Computed values

transition-state theory on HSE06-D3(BJ)//r2SCAN+rVV10 gives the reaction H* + H* → H2(g) (recombinative desorption; both atoms leave one Ge atom) with both atoms from the first of two neighbouring top atoms that aren't dimerised (GeH-H and GeH-H) on H-passivated Ge(001)-(2×1) with −3.0% biaxial in-plane strain (surface cell area 2.41 nm²) (remark: r2SCAN+rVV10 missed its lab check on barriers) a log10 of the rate coefficient for crossing the barrier, in s⁻¹, at 300 °C of -0.9, a log10 of the rate coefficient for crossing the barrier, in s⁻¹, at 400 °C of 1.3 and a log10 of the rate coefficient for crossing the barrier, in s⁻¹, at 500 °C of 2.9.

transition-state theory on HSE06-D3(BJ)//r2SCAN+rVV10 gives the etch step (*O)3Si(OH) + HF(g) → (*O)2SiF(OH) + *OH (HF breaking the Si-O back bond) on amorphous SiO2 surface with 1.4 free OH/nm² (surface Si with pre-reaction bonds to O of 1.62, 1.64, 1.64 and 1.66 Å, of which the 1.64 Å one breaks, lateral cell area 1.45 nm²) (remark: r2SCAN+rVV10 missed its lab check on barriers; a lower adsorbed state, with the proton already passed, may exist; one patch of a glass that a learned potential made; one site of one small amorphous model; the surface is metastable, as it has a lower form) a log10 of the rate constant in s⁻¹ for reaction from the adsorbed state at 25 °C of -7.7, a log10 of the rate constant in s⁻¹ for reaction from the adsorbed state at 250 °C of 0.6 and a log10 of the rate constant in s⁻¹ for reaction from the adsorbed state at 600 °C of 5.1.

transition-state theory on rev-vdW-DF2//r2SCAN+rVV10 predicts that the reaction (O)2TiCl2* + H2O → (O)2TiCl(OH)* + HCl (co-reactant's ligand exchange; following O-H* + TiCl4 → O-TiCl3* + HCl and then O-H* + O-TiCl3* → (O)2TiCl2* + HCl; the grafted Ti is bonded to two O of the surface) on hydroxylated anatase TiO2(001) (4.7 terminal OH nm⁻²) (surface cell area 1.28 nm²) (remark: r2SCAN+rVV10 missed its lab check on barriers; the products lie above the transition state) has a log10 of the rate constant in s⁻¹ from the adsorbed state at 300 °C of 8.6 and a log10 of the rate constant in s⁻¹ from the adsorbed state at 400 °C of 9.2.

transition-state theory on rev-vdW-DF2//r2SCAN+rVV10 predicts that the reaction CH3* + H* → CH4(g) (recombinative desorption) at neighbouring atoms of two dimers in one row (Si-CH3 and Si-H) on otherwise clean Si(001)-2×1 (2.36 nm² cell) (remark: r2SCAN+rVV10 missed its lab check on barriers) has a log10 of the rate coefficient for crossing the barrier, in s⁻¹, at 400 °C of -5.0, a log10 of the rate coefficient for crossing the barrier, in s⁻¹, at 600 °C of -0.8, a log10 of the rate coefficient for crossing the barrier, in s⁻¹, at 800 °C of 1.8 and a log10 of the rate coefficient for crossing the barrier, in s⁻¹, at 1000 °C of 3.6.

transition-state theory on r2SCAN+rVV10 gives the reaction SiH3CH3(g) → SiH2CH3* + H* (dissociative adsorption) at the two atoms of one dimer (bare Si and bare Si) on clean 2×1-reconstructed Si(001) surface with one P atom at the nearest like surface site to which the reaction site is not bonded (surface cell area 2.36 nm²) (remark: this method missed its lab check on barriers) a log10 of the rate constant in s⁻¹ from the adsorbed state at 800 °C of 10.6 and a log10 of the rate constant in s⁻¹ from the adsorbed state at 1000 °C of 10.8.

transition-state theory on HSE06-D3(BJ)//r2SCAN+rVV10 predicts that the reaction Cl* + H* → HCl(g) (recombinative desorption) at facing atoms of two dimer rows (Si-Cl and Ge-H) on otherwise clean Si(001)-(2×1) surface (surface cell area 2.36 nm²) (remark: r2SCAN+rVV10 missed its lab check on barriers; a state with two lone dangling bonds may have a lower, spin-polarized form; the products lie above the transition state) has a log10 of the rate coefficient for crossing the barrier, in s⁻¹, at 400 °C of -0.3, a log10 of the rate coefficient for crossing the barrier, in s⁻¹, at 600 °C of 2.8, a log10 of the rate coefficient for crossing the barrier, in s⁻¹, at 800 °C of 4.8 and a log10 of the rate coefficient for crossing the barrier, in s⁻¹, at 1000 °C of 6.2.

transition-state theory on r2SCAN+rVV10 gives the reaction O-H* + O-Hf(NEtMe)3* → (O)2Hf(NEtMe)2* + HNEtMe (later ligand exchange; following O-H* + Hf(NEtMe)4 → O-Hf(NEtMe)3* + HNEtMe; the grafted Hf is bonded to two O of the surface) on hydroxylated monoclinic HfO2(-111), with 2.3 terminal OH and 2.3 bridging OH per nm² (1.31 nm² cell) (remark: this method missed its lab check on barriers; a higher saddle may lie on the way; the products lie above the transition state) a log10 of the rate coefficient for crossing the barrier, in s⁻¹, at 100 °C of -0.7, a log10 of the rate coefficient for crossing the barrier, in s⁻¹, at 200 °C of 2.3, a log10 of the rate coefficient for crossing the barrier, in s⁻¹, at 300 °C of 4.3 and a log10 of the rate coefficient for crossing the barrier, in s⁻¹, at 400 °C of 5.7.

transition-state theory on HSE06-D3(BJ)//r2SCAN+rVV10 predicts that the reaction SiHCl3(g) → SiHCl2* + Cl* (dissociative adsorption; SiHCl2 goes to the C atom and Cl to the Si atom) at the two atoms of one dimer (bare Si and bare C) on otherwise H-terminated Si(001)-(2×1) (surface cell area 2.36 nm²) (remark: r2SCAN+rVV10 missed its lab check on barriers) has a log10 of the rate constant in s⁻¹ from the adsorbed state at 800 °C of 11.4 and a log10 of the rate constant in s⁻¹ from the adsorbed state at 1000 °C of 11.4.

transition-state theory on rev-vdW-DF2//r2SCAN+rVV10 gives the reaction C-H* + MoO2Cl2 → C-MoO2Cl* + HCl (ligand exchange on a hydrogen-ended surface) on diamond(111), with one H on each top C atom (surface cell area 0.88 nm²) (remark: not checked against measurements) a log10 of the rate constant in s⁻¹ from the adsorbed state at 300 °C of -16.7 and a log10 of the rate constant in s⁻¹ from the adsorbed state at 400 °C of -12.3.

transition-state theory on r2SCAN+rVV10 predicts that the reaction NH3(g) → NH2* + H* (dissociative adsorption; NH2 goes to the Al atom and H to the N atom) at two bonded surface atoms (bare Al and bare N) on clean AlN(10-10) (1.23 nm² cell) (remark: this method missed its lab check on barriers) has a log10 of the rate constant in s⁻¹ from the adsorbed state at 1100 °C of 11.0, a log10 of the rate constant in s⁻¹ from the adsorbed state at 1350 °C of 11.4 and a log10 of the rate constant in s⁻¹ from the adsorbed state at 1600 °C of 11.7.

transition-state theory on RPBE//r2SCAN+rVV10 predicts that the reaction Al (adatom) + Si (top layer) → Al (top layer) + Si (adatom) (an adatom's exchange into the top layer) on clean strained Si(001)-(2×1), ε∥ = +3.0% (surface cell area 2.51 nm²) (remark: not checked against measurements; a bare dimer is flat rather than buckled in some state; its electronic state is in doubt; on this stretched face a flat dimer may be lower) has a log10 of the rate coefficient for crossing the barrier, in s⁻¹, at 400 °C of 6.2, a log10 of the rate coefficient for crossing the barrier, in s⁻¹, at 600 °C of 7.7, a log10 of the rate coefficient for crossing the barrier, in s⁻¹, at 800 °C of 8.7 and a log10 of the rate coefficient for crossing the barrier, in s⁻¹, at 1000 °C of 9.4.

transition-state theory on r2SCAN+rVV10 gives the reaction PH3(g) → PH2* + H* (dissociative adsorption; PH2 goes to the Si atom and H to the As atom) at the two atoms of one dimer (bare Si and bare As) on 2×1-reconstructed clean Si(001) (surface cell area 2.36 nm²) (remark: this method missed its lab check on barriers; a higher saddle may lie on the way; the adsorbed state is at another site) a log10 of the rate constant in s⁻¹ from the adsorbed state at 400 °C of 3.2, a log10 of the rate constant in s⁻¹ from the adsorbed state at 600 °C of 5.3, a log10 of the rate constant in s⁻¹ from the adsorbed state at 800 °C of 6.7 and a log10 of the rate constant in s⁻¹ from the adsorbed state at 1000 °C of 7.6.

transition-state theory on HSE06-D3(BJ)//r2SCAN+rVV10 predicts that the reaction Cl* + H* → HCl(g) (recombinative desorption) at the two atoms of one dimer (Si-Cl and Si-H) on H-covered silicon (001) surface with 2×1 periodicity, apart from the reaction site, containing one Ga atom in the nearest like top-layer site not bonded to the reaction site (Ga site unoccupied by H, 2.36 nm² periodic cell) (remark: r2SCAN+rVV10 missed its lab check on barriers; the products lie above the transition state; the saddle may be that of another motion) has a log10 of the rate coefficient for crossing the barrier, in s⁻¹, at 400 °C of -5.4, a log10 of the rate coefficient for crossing the barrier, in s⁻¹, at 600 °C of -0.7, a log10 of the rate coefficient for crossing the barrier, in s⁻¹, at 800 °C of 2.2 and a log10 of the rate coefficient for crossing the barrier, in s⁻¹, at 1000 °C of 4.3.

transition-state theory on ωB97M-V//r2SCAN+rVV10 gives the etch step *Al + *OH + HF(g) + H2O(g) → *Al-F + H2O(g) + H2O(g) (HF turning OH into H2O, with H2O as the proton's relay) on amorphous Al2O3 surface bearing 7.2 OH per square nanometre (surface unit cell of 1.11 nm²) (remark: not checked against measurements; a lower path may exist; one patch of a glass that a learned potential made; the products lie above the transition state; the surface is metastable, as it has a lower form) a log10 of the rate constant (s⁻¹) from the adsorbed state at 25 °C of 4.5, a log10 of the rate constant (s⁻¹) from the adsorbed state at 250 °C of 7.9 and a log10 of the rate constant (s⁻¹) from the adsorbed state at 600 °C of 9.7.

transition-state theory on ωB97M-V//r2SCAN+rVV10 gives the reaction N-H* + SiH2I2 → N-SiH2I* + HI (first ligand exchange) on β-Si3N4(0001) surface with 6.0 NH2/nm² and 6.0 NH/nm² (surface cell area 1.50 nm²) (remark: r2SCAN+rVV10 missed its lab check on barriers; the products lie above the transition state) a log10 of the rate constant in s⁻¹ from the adsorbed state at 300 °C of 10.1 and a log10 of the rate constant in s⁻¹ from the adsorbed state at 400 °C of 10.4.

transition-state theory on HSE06-D3(BJ)//r2SCAN+rVV10 predicts that the reaction CH3* + H* → CH4(g) (recombinative desorption) at two neighbouring top atoms (Ga-CH3 and Ga-H) on biaxially strained (+1.5%) GaN(0001) with H termination outside the reaction site (fractional H surface coverage 0.75, slab supercell with 1.08 nm² surface area per side) (remark: r2SCAN+rVV10 missed its lab check on barriers) has a log10 of the rate coefficient for crossing the barrier, in s⁻¹, at 700 °C of -0.5, a log10 of the rate coefficient for crossing the barrier, in s⁻¹, at 900 °C of 1.8 and a log10 of the rate coefficient for crossing the barrier, in s⁻¹, at 1100 °C of 3.5.